Computed values

r²SCAN run on antiperovskite Ca₃PN [Pnma, No. 62], at 600 K finished: 50% quantile of the κ_L-weighted phonon frequency distribution for a 100 nm grain size = 92 1/cm, 90% quantile of the κ_L-weighted phonon frequency distribution for a 100 nm grain size = 374 1/cm
r2SCAN+rVV10 run on Sr₄BiSbO [I4mm, No. 107], at 300 K finished: 50% quantile of the κ_L-weighted phonon frequency distribution for a 100 nm grain size = 50 1/cm, 90% quantile of the κ_L-weighted phonon frequency distribution for a 100 nm grain size = 201 1/cm
r²SCAN run on Na₃Ca₃AlP₄ [P6₃mc, No. 186], at 300 K finished: 50% quantile of the κ_L-weighted phonon frequency distribution for a 100 nm grain size = 53 1/cm, 90% quantile of the κ_L-weighted phonon frequency distribution for a 100 nm grain size = 198 1/cm
r2SCAN+rVV10 run on LaZnAsSe [R3̄m, No. 166], at 300 K finished: 50% quantile of the κ_L-weighted phonon frequency distribution for a 100 nm grain size = 47 1/cm, 90% quantile of the κ_L-weighted phonon frequency distribution for a 100 nm grain size = 90 1/cm